Calculated properties

* adsorbed SiH2I2 on hydroxylated bixbyite-type In2O3(111), 3.4 bridging OH/nm², non-dissociative adsorption, θ = 0.56 nm⁻²: r2SCAN+rVV10 (remark: at best metastable, as a reacted form is lower in r2SCAN+rVV10) surface distortion energy 0.56 eV, adsorbate contribution to the deformation energy 1.43 eV, interaction energy between the distorted adsorbate and distorted surface -3.42 eV, non-local dispersion part of the adsorption energy -0.44 eV, ΔZPE_ads 0.03 eV, highest harmonic wavenumber of the adsorbate 2215 cm-1
* m-Hf0.5Zr0.5O2 (-111) slab in vacuum (P21/c, 6 cation layers), alternating planes of hafnium and zirconium, uptake of 2 H2O per 44 Å² cell on each face: r2SCAN+rVV10 (remark: not checked against measurements) E − E_ref (ref.: bulk monoclinic P21/c with isolated H2O at 0 K) 76.8 meV per cation
* amorphous Ga-Zn oxide (Ga:Zn = 2:1), O atom (neighbours Ga at 1.82 Å (which has 5 O), Zn at 1.90 Å (4 O), Zn at 1.94 Å (4 O)), defect-free, quenched sample 3, 1 eV broadening, energy scale calibrated to ZnO's measured peak: r2SCAN with half a core hole (remark: such values missed their lab check; a learned potential made the glass) oxygen K-edge XAS onset (0.25 Mb cross-section threshold) 532.27 eV, centroid energy of the O K-edge absorption spectrum between 528 and 548 eV 539.10 eV, O K-edge NEXAFS peak position (1st of 2) 538.5 eV, energy of the 2nd of 2 peaks in the O K-edge XANES 542.1 eV
* silicon-rich hydrogenated amorphous silicon nitride (SiN:H) with 13% H (modelled as Si52N56H16), reaction Si-Si + HCl → Si-Cl + H-Si of one molecule with one Si-Si bond, at one 2.44 Å bond picked as typical, with the attacked Si bonded to 3 N and 1 Si, and the leaving Si to 3 N and 1 Si at angles of 90°, 114° and 119° to the bond: r2SCAN+rVV10 (remark: the glass is a bond-switching model) calculated Γ-point band gap of the cell before the molecule is introduced 2.51 eV, calculated supercell band gap at Γ with the unreacted molecule nearby 2.48 eV, calculated transition-state band gap at Γ 2.47 eV, calculated cell bandgap at the Γ point after the reaction 2.54 eV
* near-interface H interstitial at Al2O3 on Al0.25Ga0.75N(0001), 5.0 Å into the Al0.25Ga0.75N from interface 2, the N face, (000-1), of Al0.25Ga0.75N against Al2O3, bonded to 1 N at charge +1, bonded to 2 Al + 1 Ga at charge -1: HSE (remark: one site in one model; a metastable level; this method missed its lab check) position of the vertical 0 → -1 level above the top of the valence band of Al0.25Ga0.75N 3.17 eV, E(q = -1, geometry of q = 0) − E(q = -1, relaxed geometry) 1.26 eV, position of the vertical -1 → 0 level above the top of the valence band of Al0.25Ga0.75N 0.86 eV, E(q = 0, geometry of q = -1) − E(q = 0, relaxed geometry) 1.05 eV, total mass-weighted displacement, 0/-1 1.9 amu^½ Å
* CH2CH(CH2)O/Rh(100): rev-vdW-DF2 (remark: this method missed its lab check) formation energy relative to CH4(g), H2O(g) and H2(g) 2.36 eV
* AlRh in No. 221, Cd_Rh defect: r²SCAN Cd Bader charge -0.58 e, μ(Cd) 0 Bohr magnetons, defect relaxation volume 8.3 Å^3, shortest cadmium-aluminum distance 2.68 Å, shortest cadmium-rhodium distance 2.97 Å
* the reaction AlClI* → AlCl* + I* on Al/Cu-terminated θ-CuAl2(101): rev-vdW-DF2 length of the breaking Al-I bond in the transition state 3.31 Å, abs(ν_imag) at the TS, rigid slab 49 cm-1, net QTAIM charge on the adsorbate in the transition state -0.18 e, zero-point energy correction to the forward activation energy -0.01 eV
* amorphous In-Zn oxide (In:Zn = 2:1), In atom (bonded to 5 O; to 6 O without the defect; 2.75 Å from the defect) at an O vacancy holding two H (charge 0; as two H on metals; the missing O was bonded to 4 In; nearest metals In at 2.1 Å, In at 2.3 Å, In at 2.4 Å, In at 2.8 Å and Zn at 3.7 Å): r²SCAN (remark: such values missed their lab check, which had only other elements; a learned potential made the glass) ¹¹⁵In NMR quadrupolar coupling parameter C_Q -120 MHz, EFG tensor asymmetry 0.48
* thermal MoCl5–H2–NH3 ABC ALD cycle for Mo2N on the Mo/N-terminated (001) face of β-Mo2N, doses: 10 Pa for 2 s then 100 Pa for 10 s then 100 Pa for 10 s, with 5 s purges: a mean-field microkinetic model on optB88-vdW//rev-vdW-DF2 (worse than guessing on published processes) (remark: this model missed its lab check; the model lacks some of a nitride's states, so a lack of growth may be false; saturation is unsure, as dense layers rebuild the surface; no growth of Mo2N, with solid MoCl2 favoured; that may be false, as this functional puts deposition too far uphill) net Mo atom uptake per ALD cycle at 100 °C 0.00 atoms/nm², net N atom uptake per ALD cycle at 100 °C 0.00 atoms/nm²
* second transition state in the aqueous cleavage of the Ge-O bond of Ge(OH)3-OSiH3 (a cluster model of SiGe's oxide) by acid hydrolysis with H3O⁺, 2 further explicit waters, etchant at 1 mol/L, associative path; at this point: H transfer: B3LYP-D4/C-PCM distance between the central Ge and the leaving O 1.907 Å, absolute value of the imaginary frequency 493 cm-1
* aqueous conversion of [Cd(C2H3O2)(OH)(H2O)3] (distorted trigonal bipyramidal, singlet, ligand bound by 1 carboxyl O) to [Cd(C2H3O2)(OH)(H2O)2] (trigonal bipyramidal, singlet, ligand bound by 2 carboxyl O), balanced by liquid water; ligand, in any protonation state: acetate: PBE0-D3(BJ)/SMD//B3LYP-D4 with no outer waters (remark: not checked against measurements) standard free energy change ΔG° at 25 °C -5.2 kJ mol⁻¹
* GeAsSe in No. 52, B_i defect: HSE (remark: a lower state may be missing; the guest may have taken a host atom's site; a charge may not be stable; this method missed its lab check) (3+/+) defect level above the top of the valence band 0.12 eV, (+/0) defect level above the top of the valence band 1.31 eV, (+/0) defect level below the bottom of the conduction band 0.98 eV
* isolated Mg adatom at the A-type step (square microfacet) of Co(0001): transition-state theory on RPBE (remark: the same calculation in r2SCAN+rVV10 missed its lab check on barriers; the program warned about an electronic state; only a scale, as the barrier is under 3 kT) hop frequency per pathway along the bottom of the step at 250 °C 2.1e+11 s⁻¹, hop frequency per pathway along the bottom of the step at 400 °C 3.8e+11 s⁻¹
* hydroxylated (0001) slab of hexagonal La2O3 bearing 10.0 OH per square nanometer of surface, reaction O-H* + O-AlMe(OiPr)* → (O)2Al(OiPr)* + CH4 (later ligand exchange; following O-H* + AlMe2(OiPr) → O-AlMe(OiPr)* + CH4; the grafted Al is bonded to one O and one OH of the surface), 1.20 nm² supercell: r2SCAN+rVV10 (remark: not checked against measurements; may be largely strain) ΔE to the non-interacting products (reaction energy) 0.02 eV, energy of reaction to the adsorbed products (desorption not included) -0.17 eV, desorption energy of the volatile product 0.20 eV
* hydrolysis of the Si-Si bond in Si(SiH3)2(OH)-SiH3 (a cluster model of silicon) in aqueous solution, in neat water with 6 additional explicit waters, associative route: ωB97M-V/SMD//B3LYP-D4 (remark: this method missed its lab check) G(TS2) − G(separated reactants) for H transfer at 25 °C 95.4 kJ mol⁻¹
* Ta(110) clean surface, reaction OH* → O* + H* (ligand's decomposition on a metal; following H2O → OH* + H), 1.23 nm² supercell: rev-vdW-DF2//r2SCAN+rVV10 (remark: not checked against measurements) activation energy barrier (Ea) 0.69 eV, ΔE‡_rev 2.18 eV
* β-Si3N4(0001) with NH2 and NH coverages of 6.0 and 6.0 nm⁻², band of the symmetric N-H stretch of hydrogen-bonded NH2 bonded to Si (one mode per cell) at the reacting site after the step Ru(chd)(CO)3 → Ru(chd)(CO)2* + CO (chd = 1,3-cyclohexadiene), 1.5 nm² surface cell: rev-vdW-DF2 (remark: the product may have lower forms) mean bond length ⟨r⟩ of the stretching bonds 1.017 Å
* C2H5 adsorbed on the Ru(0001) surface precovered with 9.8 × 10^14 CO/cm², supercell area of 1.02 nm²: rev-vdW-DF2 shortest C–Ru bond length between adsorbate and surface 2.18 Å, shortest H–Ru bond length between adsorbate and surface 1.94 Å, longest intra-adsorbate C-H bond length 1.15 Å, C–C bond length in the adsorbate 1.52 Å
* anatase TiO2(001) hydroxylated to 4.7 terminal OH groups/nm², O atom (in HO2; bonded to O, and to Ti of the surface; accepting an H bond from O) of the adsorbed product of the step OH* + H2O2 → OOH* + H2O, coverage = 0.78/nm2: r2SCAN+rVV10 (remark: the real surface's full reconstruction is left out; the product may have lower forms) O–O bond length 1.45 Å, length of the O-Ti bond to the substrate 1.88 Å, H···acceptor distance of the hydrogen bond accepted from O 2.24 Å, height above the topmost non-hydrogen atom of the adsorbate-free surface 0.1 Å
* 8-formula-unit perovskite BaTiO3 cell containing 2 Gd in place of Ba and 1 vacant Ba site, zero-stress geometry in P4mm, lowest-energy atomic arrangement found, axes chosen so that apc ≤ bpc ≤ cpc: LDA (remark: the same calculation in r2SCAN+rVV10 missed its lab check; functionals give different forms of the perovskite cell; the cell is polar, so this may be a frozen ferroelectric's response) soft-mode frequency along the a axis 186 cm-1, frequency of the soft mode polarized along b 186 cm-1, frequency of the soft mode polarized along c 184 cm-1, fractional soft-mode contribution to ε_ion along a 0.33, fractional soft-mode contribution to ε_ion along b 0.33, soft-mode share of the c-axis lattice permittivity 0.30
* In-Ga-Zn oxide (amorphous, 5:1:6 metal atomic ratio), In atom (bonded to 5 O; to 6 O without the defect; 3.40 Å from the defect) at interstitial H (charge -1; as a hydroxyl; nearest metals Zn at 2.6 Å, In at 2.7 Å, Ga at 2.8 Å, In at 2.9 Å and In at 2.9 Å): LAK on r2SCAN geometries (remark: such values missed their lab check, which had only other elements; a learned potential made the glass; it may ionize in a larger cell; metals trap two of the electrons, and in HSE06 such forms are almost never as stable as charge +1) ¹¹⁵In NMR quadrupolar coupling parameter C_Q 231 MHz
* loss of one H atom from adsorbed CH3C(CH2)NCHCHN to the surface, forming CH2C(CH2)NCHCHN* and H*, on Al-terminated NiAl(100): optB88-vdW//rev-vdW-DF2 (remark: the same calculation in rev-vdW-DF2 missed its lab check) activation barrier relative to the adsorbed reactant 1.14 eV
* antiparallel bilayer of GaSe-type AlSe on HfSe2 in AbC CbbC stacking, site order bottom to top, uppercase = anion, coherently strained layers: rev-vdW-DF2 (remark: not checked against measurements; sensitive to the choice of valence shells) energy relative to AbC AccA stacking 73.06 meV per unit cell, interlayer distance between facing atomic planes 3.730 Å